SiSn [Amm2, orthorhombic] / PBEsol / E_f: 0.12 eV/atom